Calculated properties

[r²SCAN] Cd3ZnO4 (Cmmm), neutral Cd vacancy (site 2 of 2), 32-atom cell, from the pure elements: defect formation energy = 4.36 eV
[LDA] PbGe2Br6 (R-3m, no. 166), neutral Br-site vacancy (site 1 of 3), 36-atom cell, from the pure elements (remark: doubtful: it includes the strain energy of another functional's geometry): defect formation energy = 3.42 eV
[mBEEF] BaYCu2Ge2 (P-3m1, no. 164), neutral Y-site vacancy, 24-atom cell, from the pure elements (remark: doubtful: it includes the strain energy of another functional's geometry): defect formation energy = 3.89 eV
[HSE06] HfTi2O6 (P1, no. 1), neutral O-site vacancy (site 3 of 6), 36-atom cell, from the pure elements: defect formation energy = 4.32 eV
[r²SCAN] Mg2Si (P4/nmm, no. 129), neutral Mg on the Si site, 24-atom cell, Mg-rich: defect formation energy = 1.32 eV
[MACE-MPA-0 (machine-learned potential)] LaScZn2 (P4/mmm, no. 123), neutral Sc-site vacancy, 32-atom cell, from the pure elements: defect formation energy = 1.82 eV
[OFR2] HfNbNiSi2 (C2/m, no. 12), neutral Hf self-interstitial, 30-atom cell, from the pure elements (remark: doubtful: it includes the strain energy of another functional's geometry): defect formation energy = 4.50 eV
[PET-MAD-S 1.6 (machine-learned potential)] Nb2W3Mo2 (R-3m), neutral Nb vacancy, 28-atom cell, from the pure elements: defect formation energy = 3.41 eV